| crystal | space group | theory | theoretical electronic band gap [eV] |
|---|---|---|---|
| Ag1 As2 Au3 Ba4 P2 | Imm2 | HISS | 0.00 |